Formula & Space group & Method & Remark & Result \\
\hline
BrCl & Cmcm & rVV10 & doubtful: it relaxed to a cell whose proportions differ from the given one's by over 8%; without LO-TO splitting & highest optical phonon frequency at Γ 259 cm⁻¹ \\
B$_{7}$P$_{3}$As$_{2}$Sb$_{2}$ & R3m & HSE & - & calculated minimum direct band gap 2.115 eV \\
Sr$_{2}$OsRuFe$_{2}$Si$_{4}$ & C222 & GGA-PBEsol & not the ground state & V/N 17 Å³/atom \\
HfPtO$_{4}$ & I4$_{1}$md & GGA-PBEsol & - & average electron effective mass 0.99 m₀ \\